Simulation summary

## LiCl(100) grown on CsF(100)
r²SCAN+rVV10 results
work of separation: 0.292 J/m²
shortest distance across: 1.77 Å
interface dipole: 1.15 eV

## TiPtGe(110) grown on cubic HfO$_{2}$(110)
r²SCAN+rVV10 results
work of separation: 2.18 J/m²
shortest distance across: 1.77 Å
interface dipole: 1.49 eV

## hexagonal GaN(10-10) grown on V$_{2}$O$_{5}$(001), fit 2
r²SCAN+rVV10 results
work of separation: 0.475 J/m²
shortest distance across: 1.93 Å
interface dipole: -1.52 eV

## V$_{2}$GaC(0001) grown on hexagonal Si$_{3}$N$_{4}$(10-10)
r²SCAN+rVV10 results
remark: this method failed a lab check: work of separation
work of separation: 4.01 J/m²

## cubic CuI(110) grown on rhombohedral Al$_{2}$O$_{3}$(0001)
r²SCAN+rVV10 results
work of separation: 0.442 J/m²
shortest distance across: 1.91 Å
interface dipole: 0.253 eV

## Fm-3m NaF(100) on I23 Bi12SiO20(100)
r²SCAN+rVV10 results
work of separation: 0.424 J/m²
shortest distance across: 2.22 Å
interface dipole: -0.689 eV

## ZrSiO$_{4}$(100) grown on PbTi$_{3}$O$_{7}$(001)
r²SCAN+rVV10 results
work of separation: 0.684 J/m²
shortest distance across: 2.06 Å
interface dipole: 1.68 eV

## R3c BiFeO3(11-20) on R-3c LaAlO3(10-14)
r²SCAN+rVV10 results
work of separation: 2.89 J/m²
shortest distance across: 1.89 Å
interface dipole: 0.214 eV

## BaS$_{3}$(001) grown on GdNbO$_{4}$(110)
r²SCAN+rVV10 results
work of separation: 0.599 J/m²
shortest distance across: 2.57 Å
interface dipole: 1.84 eV

## I-42d AgAlTe2(103) on P63/mmc WSe2(0001)
r²SCAN+rVV10 results
work of separation: 0.202 J/m²
shortest distance across: 2.88 Å
interface dipole: 0.441 eV

## Fm-3m Au(111) on Cmcm ZrSi2(001), fit 3
r²SCAN+rVV10 results
work of separation: 2.55 J/m²
shortest distance across: 2.37 Å
contact potential: 0.848 eV

## Fm-3m Ca(100) on I4/mcm CuAl2(101)
r²SCAN+rVV10 results
work of separation: 1.85 J/m²
shortest distance across: 2.75 Å
contact potential: -1.86 eV

## WN(0001) grown on rhombohedral Al$_{2}$O$_{3}$(11-23), fit 3
r²SCAN+rVV10 results
remark: this method failed a lab check: work of separation
work of separation: 2.38 J/m²

## Fm-3m Co2FeSi(110) on Fm-3m CdF2(110), fit 2
r²SCAN+rVV10 results
remark: this method failed a lab check: work of separation
work of separation: 1.36 J/m²

## HfRu(110) grown on MgAl$_{2}$O$_{4}$(110)
r²SCAN+rVV10 results
remark: this method failed a lab check: work of separation
work of separation: 1.96 J/m²

## CaSe(100) grown on Se(10-10)
r²SCAN+rVV10 results
work of separation: 0.391 J/m²
shortest distance across: 3.07 Å
interface dipole: -0.237 eV